Calculations on a nearest-neighbor O(N)–C(Si) pair in β-Si3N4 (charge 0, spin 1/2, on the N site with 3 Si at a mean 1.73 Å, about Cs symmetry, nucleus: N with 1 C at 1.46 Å and 2 Si at 1.76 to 1.78 Å, 1.46 Å from the atom with the most spin, mean of 2 alike) with DD-PBE0 on HSE06 geometries yield an a_iso(¹⁴N) of 5.15 MHz, a ¹⁴N anisotropic hyperfine constant b (A∥ = a + 2b) of 2.66 MHz and a Voronoi spin population of the atom of 0.054 electrons.

Calculations on N on O's site in rutile GeO2 (P42/mnm) (charge 0, spin 1/2, about C2v symmetry, nucleus: N with 3 Ge at 1.91 to 1.93 Å, part of the defect and with the most spin) with HSE06 yield an a_iso(¹⁴N) of 34.3 MHz, a ¹⁴N anisotropic hyperfine constant b (A∥ = a + 2b) of 42.4 MHz, a quadrupolar coupling constant C_Q for nitrogen-14 of 3.89 MHz, an asymmetry parameter η of 0.07, a Voronoi spin population of the atom of 0.900 electrons and a N_s↑ − N_s↓ in the atom's PAW sphere of 0.024 electrons.

Calculations on the Mg(Ga) defect in GaN (charge 0, spin 1/2, about C1 symmetry, nucleus: N with 4 Ga at 1.94 to 1.96 Å, 3.13 Å from the atom with the most spin, mean of 2 alike) with PBEsol on HSE06 geometries (remark: may not be the lowest state of this charge; the cell is far too small for this state; not a gapped ground state in this method) yield an a_iso(¹⁴N) of 0.35 MHz, a ¹⁴N anisotropic hyperfine constant b (A∥ = a + 2b) of 0.84 MHz, a quadrupolar coupling constant C_Q for nitrogen-14 of -0.08 MHz and a Voronoi spin population of the atom of 0.020 electrons.

Calculations on the V(Si) defect in sinoite (Si2N2O) (charge +1, spin 1/2, about C1 symmetry, nucleus: N with 3 Si at 1.72 Å, 2.77 Å from the atom with the most spin) with HSE06 (remark: the state is in doubt) yield an a_iso(¹⁴N) of -0.13 MHz, a ¹⁴N anisotropic hyperfine constant b (A∥ = a + 2b) of 0.75 MHz, a quadrupolar coupling constant C_Q for nitrogen-14 of -2.03 MHz, an asymmetry parameter η of 0.02, a Voronoi spin population of the atom of 0.011 electrons and a p contribution to the site's PAW-sphere spin magnetisation of 0.009 electrons.